First-principles data

Fe2CoGa [Fm-3m]; PBE; net spin moment 1.42 μ_B/atom [lab value: saturation moment per atom 1.27 μB (L2_1)]
V2Se2Te, sheet; PBE; net spin moment 0.51 μ_B/atom
FePdB2 [Amm2]; LDA; net spin moment 0.22 μ_B/atom
rutile VO2 [P42/mnm]; WC; net spin moment 0.32 μ_B/atom
fcc Fe; r2SCAN (remark: not the ground state); net spin moment 2.82 μ_B/atom [lab value: Fe (fcc, Fm-3m): saturation moment per atom 2.5 μB (film, metastable fcc, epitaxial, high-spin, lattice constant 3.65 A)]
MnP-type FeP [Pnma], +1.5% shear strain between [100] and [001]; PBEsol; net spin moment 0.00 μ_B/atom
CoAg2Al [P3m1], +1.5% uniaxial strain along [11-20]; r2SCAN; net spin moment 0.35 μ_B/atom
CoPt [Pm-3m]; PBEsol; net spin moment 1.16 μ_B/atom [lab value: CoPt (tetragonal, P4/mmm): saturation moment per atom 1.18 μB (low temperature)]
BaMnSn2 [I4/mmm]; HSE06; net spin moment 0.07 μ_B/atom
PtSnV2Se8 [P3m1], +2% biaxial strain in the (0001) plane; rev-vdW-DF2; net spin moment 0.20 μ_B/atom
Sr2HfFeO6 [Fm-3m]; LDA; net spin moment 0.20 μ_B/atom
Fe2CoPd3Ni2 [Amm2]; PBEsol; net spin moment 1.25 μ_B/atom
Hf2Ni3Si [P63/mmc]; PBE; net spin moment 0.00 μ_B/atom
CeNi2Ga2 [I4/mmm]; PBEsol (remark: doubtful); net spin moment 0.11 μ_B/atom
Fe2Ni [I4/mmm], at 1.5 GPa; WC; net spin moment 1.85 μ_B/atom
Zr3Mn8Si [P3m1], +1.2% uniaxial strain along [0001]; PBE; net spin moment 0.11 μ_B/atom
B20 MnSi [P213]; PBEsol; net spin moment 0.46 μ_B/atom [lab value: saturation moment per atom 0.2 μB (B20, spontaneous moment per Mn; helimagnetic in zero field)]
Co4FePt3 [I4/mmm], +3% biaxial strain in the (001) plane, other dimensions held; PBEsol; net spin moment 1.39 μ_B/atom
LuNi5 [P6/mmm]; PBEsol; net spin moment 0.22 μ_B/atom
La3Ti2AlO9 [P-3m1]; PBEsol; net spin moment 0.06 μ_B/atom
Cr4Sn2CN [P-3m1]; PBE; net spin moment 0.44 μ_B/atom
NiCu2Ag [P4/mmm], on the lattice of NiCu2Zn; PBEsol; net spin moment 0.00 μ_B/atom
CaCeRu2O6 [R32], at 2 GPa; PBEsol; net spin moment 0.19 μ_B/atom
CdCoO2 [P4/mmm]; rev-vdW-DF2; net spin moment 0.42 μ_B/atom